DFT results

monoclinic YCBr in C2/m by DFT-r2SCAN -> r2SCAN resistivity of a square wire of width 8 nm at room temperature, including any spin-orbit correction 44.7 uOhm cm, r2SCAN Drude scattering time τ of electrons at room temperature, including any SOC correction 5.5 fs, phonon-limited resistivity at 77 K from the Ziman formula (r2SCAN, including any spin-orbit correction) 9.70 uOhm cm, ħω_p (r2SCAN, incl. any SOC correction) 3.65 eV, temperature coefficient of the phonon-limited resistivity at room temperature (r2SCAN, with any spin-orbit correction) 0.396 % per K, electrical resistivity anisotropy ratio (max/min) 313.39
ZnIn5S8 in F-43m, spin-orbit: if heavy by DFT-r2SCAN -> r2SCAN resistivity of a square wire of width 8 nm at room temperature, including any spin-orbit correction 104.7 uOhm cm
cubic TiVTc₂ in Fm3̄m by DFT-r2SCAN -> r2SCAN resistivity of a square wire of width 8 nm at room temperature, including any spin-orbit correction 18.2 uOhm cm, r2SCAN Drude scattering time τ of electrons at room temperature, including any SOC correction 11.6 fs, phonon-limited resistivity at 77 K from the Ziman formula (r2SCAN, including any spin-orbit correction) 0.87 uOhm cm, ħω_p (r2SCAN, incl. any SOC correction) 6.83 eV, temperature coefficient of the phonon-limited resistivity at room temperature (r2SCAN, with any spin-orbit correction) 0.390 % per K, electrical resistivity anisotropy ratio (max/min) 1.00
rock-salt scandium monoselenide by DFT-r2SCAN -> r2SCAN resistivity of a square wire of width 8 nm at room temperature, including any spin-orbit correction 62.6 uOhm cm, r2SCAN Drude scattering time τ of electrons at room temperature, including any SOC correction 2.4 fs, phonon-limited resistivity at 77 K from the Ziman formula (r2SCAN, including any spin-orbit correction) 11.58 uOhm cm, ħω_p (r2SCAN, incl. any SOC correction) 6.01 eV, temperature coefficient of the phonon-limited resistivity at room temperature (r2SCAN, with any spin-orbit correction) 0.345 % per K, electrical resistivity anisotropy ratio (max/min) 1.00